Calculated properties

Calculations on the aqueous species Pd(C3H4N2)2(H2O)2²⁺ (square planar, singlet, ligand bound by 2 ring N, protonated at ring N ×2; ligand, in any protonation state: pyrazole) with ωB97M-V/SMD//B3LYP-D4 with no outer waters yield a Wiberg bond order from Pd to the ligand's ring N of 0.46 and a Wiberg bond order from Pd to water of 0.26.